Calculated properties

Within mBEEF, RbO (Cmce, No. 64) is found to have a median energy of optical excitations of 10.62 eV.

Within r2SCAN, MoRuSi (Pnma, No. 62) is found to have a mean atomic volume of 14 A^3/atom.

NiCu₃ (I4/mmm, No. 139) was studied in LDA, where its D(E) averaged from about 0.4 eV below to about 0.4 eV above E_F equals 0.504 states/eV per atom.

PtAg₃ (Pm3̄m, No. 221) was studied in r2SCAN, where its enthalpy of formation equals 0.0 eV/atom.